Calculated properties

[HSE06 on r2SCAN geometries] a-InGaZnO₄ (cooling rate 270 K/ps), In atom (bonded to 4 O; to 5 O without the defect; 2.36 Å from the defect) at an O vacancy holding one H (charge -1; as H on metal; the missing O was bonded to 2 In and 2 Ga; nearest metals Ga at 2.1 Å, In at 2.4 Å, Ga at 2.4 Å, In at 2.8 Å and In at 3.2 Å) (remark: such values missed their lab check, which had only other elements; a learned potential made the glass; it may ionize in a larger cell; metals trap two of the electrons, and in HSE06 such forms are almost never as stable as charge +1; includes a lasting rearrangement of the glass): ¹¹⁵In quadrupolar coupling constant C_Q = 353 MHz